Relaxed structures from a DFT study of interstitial He at the 30° Shockley partial in Si (Fd-3m)

They can include metastable forms and reference structures, such as a clean host or a free molecule. Learned potentials proposed many of the starting structures, and made any amorphous part.

The defect in the perfect supercell (HeSi576), relaxed in r2SCAN:
577
Lattice="20.0042 -18.8602 0 20.0042 18.8602 0 0 0 15.3993" pbc="T T T"
Si 20.002 -16.502 0.002
Si 22.224 -15.717 0.002
Si 15.557 -13.358 0.002
Si 22.219 -13.359 0.004
Si 17.779 -12.573 0.002
Si 24.439 -12.573 0.007
Si 11.112 -10.215 0.002
Si 17.78 -10.215 0.002
Si 24.445 -10.215 0.003
Si 13.335 -9.429 0.002
Si 20.002 -9.429 0.002
Si 26.666 -9.426 0.003
Si 13.335 -7.072 0.002
Si 20.003 -7.072 0.002
Si 26.67 -7.069 0.003
Si 8.89 -6.286 0.002
Si 15.558 -6.287 0.002
Si 22.226 -6.286 0.002
Si 28.891 -6.277 0.007
Si 8.89 -3.929 0.002
Si 15.559 -3.929 0.002
Si 22.226 -3.928 0.002
Si 28.892 -3.922 0.004
Si 35.563 -3.927 0.002
Si 4.444 -3.144 0.002
Si 11.113 -3.143 0.002
Si 17.781 -3.143 0.002
Si 24.448 -3.142 0.002
Si 31.117 -3.14 0.002
Si 4.443 -0.787 0.002
Si 11.113 -0.786 0.001
Si 17.781 -0.786 0.002
Si 24.449 -0.784 0.002
Si 31.117 -0.783 0.002
Si 37.785 -0.785 0.002
Si -0.001 0 0.002
Si 6.666 -0.001 0.002
Si 13.336 -0.002 0.003
Si 20.004 0.001 0.002
Si 26.671 0.002 0.002
Si 33.34 0.002 0.002
Si 6.665 2.355 0.003
Si 13.338 2.355 0.003
Si 20.004 2.358 0.002
Si 26.671 2.359 0.002
Si 33.339 2.359 0.002
Si 8.888 3.14 0.005
Si 15.559 3.143 0.002
Si 22.226 3.144 0.002
Si 28.894 3.145 0.002
Si 35.562 3.145 0.002
Si 8.884 5.494 0.011
Si 15.562 5.501 0.003
Si 22.227 5.502 0.002
Si 28.894 5.502 0.002
Si 11.135 6.272 0.04
Si 17.784 6.287 0.003
Si 24.449 6.288 0.002
Si 31.117 6.288 0.002
Si 17.781 8.645 0.002
Si 24.449 8.645 0.002
Si 11.118 8.653 0.011
Si 13.339 9.434 0.005
Si 20.004 9.431 0.002
Si 26.672 9.431 0.002
Si 13.337 11.791 0.003
Si 20.003 11.788 0.002
Si 26.672 11.788 0.002
Si 15.559 12.576 0.002
Si 22.226 12.574 0.002
Si 22.226 14.931 0.002
Si 17.781 15.718 0.002
Si 18.891 -15.716 1.927
Si 18.889 -13.359 1.928
Si 25.557 -13.359 1.929
Si 14.446 -12.573 1.927
Si 21.11 -12.573 1.929
Si 14.446 -10.215 1.927
Si 21.113 -10.215 1.928
Si 27.783 -10.216 1.926
Si 10.001 -9.429 1.927
Si 16.669 -9.43 1.927
Si 23.335 -9.429 1.928
Si 30.006 -9.426 1.931
Si 10.001 -7.072 1.927
Si 16.669 -7.073 1.927
Si 23.337 -7.071 1.927
Si 30.005 -7.068 1.929
Si 12.224 -6.286 1.927
Si 18.892 -6.286 1.927
Si 25.559 -6.284 1.928
Si 32.228 -6.284 1.927
Si 5.556 -3.929 1.927
Si 12.224 -3.929 1.927
Si 18.892 -3.929 1.927
Si 25.559 -3.926 1.928
Si 32.228 -3.927 1.927
Si 7.779 -3.143 1.927
Si 14.447 -3.144 1.927
Si 21.115 -3.143 1.927
Si 27.781 -3.138 1.929
Si 34.451 -3.142 1.927
Si 1.11 -0.785 1.927
Si 7.779 -0.786 1.927
Si 14.448 -0.787 1.927
Si 21.115 -0.785 1.927
Si 27.782 -0.782 1.928
Si 34.45 -0.785 1.927
Si 3.333 0 1.927
Si 10.002 -0.002 1.928
Si 16.67 0 1.927
Si 23.337 0.001 1.927
Si 30.005 0.002 1.927
Si 36.673 0.001 1.927
Si 3.332 2.358 1.927
Si 10.002 2.355 1.928
Si 16.671 2.357 1.927
Si 23.338 2.359 1.927
Si 30.005 2.359 1.927
Si 36.672 2.358 1.927
Si 5.554 3.143 1.927
Si 12.227 3.135 1.931
Si 18.893 3.144 1.927
Si 25.56 3.145 1.927
Si 32.228 3.145 1.927
Si 18.895 5.501 1.927
Si 25.561 5.502 1.926
Si 32.228 5.502 1.927
Si 7.775 6.285 1.931
Si 14.457 6.288 1.931
Si 21.116 6.288 1.927
Si 27.783 6.288 1.927
Si 14.45 8.646 1.928
Si 21.115 8.645 1.927
Si 27.783 8.645 1.927
Si 16.672 9.431 1.928
Si 23.338 9.431 1.927
Si 16.67 11.789 1.927
Si 23.338 11.789 1.927
Si 18.892 12.574 1.927
Si 25.56 12.574 1.927
Si 18.892 14.932 1.927
Si 21.115 15.717 1.927
Si 12.24 5.49 1.951
Si 20.002 -16.502 3.852
Si 22.225 -15.716 3.852
Si 15.556 -13.359 3.852
Si 22.224 -13.359 3.852
Si 17.778 -12.573 3.852
Si 24.446 -12.573 3.853
Si 11.112 -10.215 3.852
Si 17.78 -10.215 3.852
Si 24.448 -10.215 3.852
Si 13.335 -9.43 3.852
Si 20.002 -9.429 3.852
Si 26.672 -9.429 3.851
Si 13.335 -7.072 3.851
Si 20.003 -7.072 3.852
Si 26.671 -7.072 3.852
Si 8.89 -6.286 3.852
Si 15.558 -6.287 3.851
Si 22.225 -6.286 3.852
Si 28.893 -6.283 3.853
Si 8.89 -3.929 3.852
Si 15.559 -3.93 3.851
Si 22.226 -3.928 3.852
Si 28.893 -3.926 3.852
Si 35.562 -3.928 3.852
Si 4.445 -3.143 3.852
Si 11.113 -3.144 3.852
Si 17.781 -3.143 3.852
Si 24.448 -3.141 3.852
Si 31.116 -3.141 3.852
Si 4.444 -0.785 3.852
Si 11.114 -0.787 3.852
Si 17.782 -0.786 3.851
Si 24.448 -0.784 3.852
Si 31.116 -0.784 3.852
Si 37.785 -0.785 3.852
Si -0.001 0.001 3.852
Si 6.667 0 3.852
Si 13.337 -0.004 3.853
Si 20.004 0 3.852
Si 26.671 0.003 3.852
Si 33.339 0.001 3.852
Si 6.667 2.358 3.852
Si 13.338 2.352 3.855
Si 20.005 2.358 3.851
Si 26.671 2.36 3.852
Si 33.339 2.359 3.852
Si 8.89 3.143 3.852
Si 15.56 3.143 3.852
Si 22.227 3.145 3.852
Si 28.894 3.145 3.852
Si 35.561 3.144 3.852
Si 8.89 5.501 3.853
Si 15.565 5.501 3.855
Si 22.228 5.502 3.851
Si 28.894 5.502 3.852
Si 11.113 6.288 3.858
Si 17.786 6.287 3.853
Si 24.45 6.288 3.851
Si 31.116 6.288 3.852
Si 11.113 8.646 3.853
Si 17.783 8.645 3.852
Si 24.449 8.646 3.851
Si 13.336 9.431 3.852
Si 20.005 9.431 3.852
Si 26.672 9.431 3.852
Si 13.335 11.789 3.852
Si 20.004 11.789 3.852
Si 26.672 11.788 3.852
Si 15.558 12.574 3.852
Si 22.226 12.575 3.852
Si 22.226 14.932 3.852
Si 17.781 15.718 3.852
Si 18.891 -15.716 5.777
Si 18.89 -13.359 5.777
Si 25.559 -13.359 5.777
Si 14.445 -12.573 5.777
Si 21.112 -12.573 5.777
Si 14.446 -10.215 5.777
Si 21.114 -10.215 5.777
Si 27.783 -10.215 5.777
Si 10.001 -9.429 5.777
Si 16.668 -9.43 5.777
Si 23.337 -9.429 5.777
Si 10.001 -7.072 5.777
Si 16.669 -7.072 5.777
Si 23.337 -7.072 5.777
Si 30.005 -7.071 5.777
Si 12.224 -6.287 5.777
Si 18.892 -6.286 5.777
Si 25.56 -6.286 5.777
Si 32.228 -6.285 5.777
Si 5.556 -3.929 5.776
Si 12.225 -3.93 5.777
Si 18.892 -3.929 5.777
Si 25.56 -3.928 5.777
Si 32.228 -3.928 5.777
Si 7.779 -3.143 5.777
Si 14.448 -3.146 5.777
Si 21.114 -3.142 5.777
Si 27.782 -3.14 5.777
Si 34.451 -3.142 5.777
Si 1.11 -0.785 5.776
Si 7.779 -0.786 5.776
Si 14.449 -0.79 5.776
Si 21.115 -0.785 5.777
Si 27.782 -0.783 5.777
Si 34.45 -0.785 5.776
Si 3.333 0.001 5.776
Si 10.002 -0.001 5.776
Si 16.671 -0.001 5.777
Si 23.337 0.002 5.777
Si 30.005 0.002 5.777
Si 36.673 0.001 5.777
Si 3.333 2.358 5.777
Si 10.002 2.357 5.777
Si 16.672 2.357 5.777
Si 23.338 2.359 5.777
Si 30.005 2.359 5.777
Si 36.673 2.358 5.777
Si 5.555 3.144 5.777
Si 12.225 3.142 5.777
Si 18.894 3.144 5.777
Si 25.56 3.146 5.777
Si 32.227 3.145 5.777
Si 12.226 5.5 5.777
Si 18.897 5.501 5.777
Si 25.561 5.503 5.777
Si 32.227 5.502 5.777
Si 7.778 6.287 5.777
Si 14.449 6.287 5.777
Si 21.118 6.288 5.777
Si 27.783 6.288 5.777
Si 14.448 8.645 5.776
Si 21.117 8.645 5.777
Si 27.783 8.645 5.777
Si 10.001 9.431 5.777
Si 16.671 9.431 5.777
Si 23.339 9.431 5.777
Si 16.67 11.789 5.776
Si 23.338 11.789 5.777
Si 18.892 12.574 5.777
Si 25.56 12.574 5.777
Si 18.892 14.932 5.776
Si 21.115 15.718 5.777
Si 20.002 -16.502 7.701
Si 22.225 -15.716 7.701
Si 15.556 -13.359 7.701
Si 22.224 -13.359 7.701
Si 17.778 -12.573 7.701
Si 24.446 -12.573 7.7
Si 11.112 -10.215 7.702
Si 17.78 -10.215 7.701
Si 24.448 -10.215 7.701
Si 13.335 -9.43 7.702
Si 20.002 -9.429 7.701
Si 26.672 -9.43 7.703
Si 13.335 -7.072 7.702
Si 20.003 -7.072 7.701
Si 26.671 -7.072 7.701
Si 8.89 -6.286 7.701
Si 15.558 -6.287 7.702
Si 22.225 -6.286 7.701
Si 28.893 -6.284 7.701
Si 8.89 -3.929 7.701
Si 15.559 -3.93 7.702
Si 22.226 -3.928 7.701
Si 28.893 -3.926 7.701
Si 35.562 -3.928 7.701
Si 4.445 -3.143 7.701
Si 11.113 -3.144 7.701
Si 17.781 -3.143 7.702
Si 24.448 -3.141 7.701
Si 31.116 -3.141 7.701
Si 4.444 -0.785 7.701
Si 11.114 -0.787 7.701
Si 17.782 -0.786 7.702
Si 24.448 -0.784 7.701
Si 31.116 -0.784 7.701
Si 37.785 -0.785 7.701
Si -0.001 0.001 7.701
Si 6.667 0 7.701
Si 13.337 -0.004 7.7
Si 20.004 0 7.702
Si 26.671 0.003 7.701
Si 33.339 0.001 7.701
Si 6.667 2.358 7.701
Si 13.338 2.352 7.698
Si 20.005 2.358 7.702
Si 26.671 2.36 7.701
Si 33.339 2.359 7.701
Si 8.89 3.143 7.701
Si 15.56 3.143 7.701
Si 22.227 3.145 7.702
Si 28.894 3.145 7.701
Si 35.561 3.144 7.701
Si 8.89 5.501 7.7
Si 15.565 5.501 7.698
Si 22.228 5.502 7.702
Si 28.894 5.502 7.702
Si 11.113 6.288 7.696
Si 17.786 6.288 7.7
Si 24.45 6.288 7.702
Si 31.116 6.288 7.702
Si 11.113 8.646 7.7
Si 17.783 8.645 7.701
Si 24.449 8.646 7.702
Si 13.336 9.431 7.701
Si 20.005 9.431 7.701
Si 26.672 9.431 7.702
Si 13.335 11.789 7.701
Si 20.004 11.789 7.701
Si 26.672 11.788 7.701
Si 15.558 12.574 7.701
Si 22.226 12.575 7.701
Si 22.226 14.932 7.701
Si 17.781 15.718 7.701
Si 18.891 -15.716 9.626
Si 18.889 -13.359 9.625
Si 25.557 -13.359 9.625
Si 14.446 -12.573 9.626
Si 21.11 -12.573 9.624
Si 14.446 -10.215 9.626
Si 21.113 -10.215 9.626
Si 27.783 -10.216 9.628
Si 10.001 -9.429 9.626
Si 16.669 -9.43 9.626
Si 23.335 -9.429 9.625
Si 30.006 -9.426 9.623
Si 10.001 -7.072 9.626
Si 16.669 -7.073 9.627
Si 23.337 -7.071 9.626
Si 30.005 -7.069 9.625
Si 12.224 -6.286 9.626
Si 18.892 -6.286 9.626
Si 25.559 -6.284 9.625
Si 32.228 -6.284 9.626
Si 5.556 -3.929 9.626
Si 12.224 -3.929 9.626
Si 18.892 -3.929 9.626
Si 25.559 -3.927 9.626
Si 32.228 -3.927 9.626
Si 7.779 -3.143 9.626
Si 14.447 -3.144 9.626
Si 21.115 -3.143 9.626
Si 27.781 -3.138 9.624
Si 34.451 -3.142 9.626
Si 1.11 -0.785 9.626
Si 7.779 -0.786 9.626
Si 14.448 -0.787 9.626
Si 21.115 -0.785 9.626
Si 27.782 -0.782 9.625
Si 34.451 -0.784 9.626
Si 3.333 0 9.626
Si 10.002 -0.002 9.625
Si 16.67 0 9.626
Si 23.337 0.001 9.626
Si 30.005 0.002 9.626
Si 36.673 0.001 9.626
Si 3.332 2.358 9.626
Si 10.002 2.355 9.625
Si 16.671 2.357 9.626
Si 23.338 2.359 9.626
Si 30.005 2.359 9.626
Si 36.672 2.358 9.626
Si 5.554 3.143 9.626
Si 12.227 3.135 9.622
Si 18.893 3.144 9.626
Si 25.56 3.145 9.626
Si 32.228 3.145 9.626
Si 12.24 5.49 9.602
Si 18.895 5.501 9.626
Si 25.561 5.502 9.627
Si 32.228 5.502 9.626
Si 7.776 6.285 9.623
Si 14.457 6.288 9.622
Si 21.116 6.288 9.626
Si 27.783 6.288 9.626
Si 14.45 8.645 9.625
Si 21.115 8.645 9.626
Si 27.783 8.645 9.626
Si 16.672 9.431 9.625
Si 23.338 9.431 9.626
Si 16.67 11.789 9.626
Si 23.338 11.789 9.626
Si 18.892 12.574 9.626
Si 25.56 12.574 9.626
Si 18.892 14.932 9.626
Si 21.115 15.717 9.626
Si 22.219 -13.359 11.549
Si 24.439 -12.572 11.546
Si 28.891 -6.277 11.546
Si 28.892 -3.922 11.549
Si 8.888 3.14 11.548
Si 8.885 5.494 11.543
Si 11.135 6.272 11.514
Si 11.118 8.652 11.543
Si 13.339 9.434 11.548
Si 20.002 -16.502 11.551
Si 22.224 -15.717 11.551
Si 15.557 -13.358 11.551
Si 17.779 -12.573 11.551
Si 11.112 -10.215 11.551
Si 17.78 -10.215 11.551
Si 24.445 -10.215 11.55
Si 13.335 -9.429 11.551
Si 20.002 -9.429 11.551
Si 26.667 -9.426 11.55
Si 13.335 -7.072 11.551
Si 20.003 -7.072 11.551
Si 26.67 -7.069 11.55
Si 8.89 -6.286 11.551
Si 15.558 -6.287 11.551
Si 22.226 -6.286 11.551
Si 8.89 -3.929 11.551
Si 15.559 -3.929 11.551
Si 22.226 -3.928 11.551
Si 35.563 -3.927 11.551
Si 4.444 -3.144 11.551
Si 11.113 -3.143 11.551
Si 17.781 -3.143 11.551
Si 24.448 -3.142 11.551
Si 31.117 -3.14 11.551
Si 4.443 -0.787 11.551
Si 11.113 -0.786 11.551
Si 17.781 -0.786 11.551
Si 24.449 -0.784 11.551
Si 31.117 -0.783 11.551
Si 37.785 -0.785 11.551
Si -0.001 0 11.551
Si 6.666 -0.001 11.551
Si 13.336 -0.002 11.55
Si 20.004 0.001 11.551
Si 26.671 0.002 11.551
Si 33.34 0.002 11.551
Si 6.665 2.355 11.55
Si 13.338 2.355 11.55
Si 20.004 2.358 11.551
Si 26.671 2.359 11.551
Si 33.339 2.359 11.551
Si 15.559 3.143 11.551
Si 22.226 3.144 11.551
Si 28.894 3.145 11.551
Si 35.562 3.145 11.551
Si 15.562 5.501 11.55
Si 22.227 5.502 11.551
Si 28.894 5.502 11.551
Si 17.783 6.287 11.55
Si 24.449 6.288 11.551
Si 31.117 6.288 11.551
Si 17.781 8.645 11.551
Si 24.449 8.645 11.551
Si 20.004 9.431 11.551
Si 26.672 9.431 11.551
Si 13.337 11.791 11.55
Si 20.003 11.788 11.551
Si 26.672 11.788 11.551
Si 15.559 12.576 11.551
Si 22.226 12.574 11.551
Si 22.226 14.931 11.551
Si 17.781 15.718 11.551
Si 18.891 -15.716 13.476
Si 18.89 -13.358 13.476
Si 25.529 -13.37 13.476
Si 14.446 -12.573 13.476
Si 21.112 -12.572 13.476
Si 14.446 -10.215 13.476
Si 21.113 -10.215 13.476
Si 27.772 -10.208 13.476
Si 10.001 -9.429 13.476
Si 16.669 -9.43 13.476
Si 23.336 -9.429 13.476
Si 30.005 -9.382 13.476
Si 10.001 -7.072 13.476
Si 16.669 -7.072 13.476
Si 23.337 -7.071 13.476
Si 30.005 -7.039 13.476
Si 12.224 -6.286 13.476
Si 18.892 -6.286 13.476
Si 25.559 -6.284 13.476
Si 32.234 -6.277 13.476
Si 5.556 -3.929 13.476
Si 12.224 -3.929 13.476
Si 18.892 -3.929 13.476
Si 25.56 -3.927 13.476
Si 32.231 -3.922 13.476
Si 7.779 -3.143 13.476
Si 14.447 -3.144 13.476
Si 21.115 -3.143 13.476
Si 27.782 -3.14 13.476
Si 34.453 -3.139 13.476
Si 1.108 -0.787 13.476
Si 7.779 -0.785 13.476
Si 14.447 -0.787 13.476
Si 21.115 -0.785 13.476
Si 27.782 -0.783 13.476
Si 34.452 -0.782 13.476
Si 3.33 -0.003 13.476
Si 10.001 0.002 13.476
Si 16.67 0 13.476
Si 23.337 0.001 13.476
Si 30.005 0.002 13.476
Si 36.674 0.002 13.476
Si 3.328 2.353 13.476
Si 10.001 2.359 13.476
Si 16.67 2.358 13.476
Si 23.338 2.359 13.476
Si 30.005 2.359 13.476
Si 36.673 2.359 13.476
Si 5.55 3.135 13.476
Si 12.228 3.14 13.476
Si 18.893 3.144 13.476
Si 25.56 3.145 13.476
Si 32.228 3.145 13.476
Si 12.235 5.494 13.476
Si 18.893 5.501 13.476
Si 25.56 5.502 13.476
Si 32.228 5.502 13.476
Si 7.733 6.272 13.476
Si 14.452 6.285 13.476
Si 21.116 6.288 13.476
Si 27.783 6.288 13.476
He 10.001 7.073 13.475
Si 14.445 8.644 13.476
Si 21.115 8.645 13.476
Si 27.783 8.645 13.476
Si 16.668 9.43 13.476
Si 23.338 9.431 13.476
Si 16.669 11.788 13.476
Si 23.337 11.789 13.476
Si 18.892 12.574 13.476
Si 25.56 12.574 13.476
Si 18.891 14.931 13.476
Si 21.114 15.716 13.476
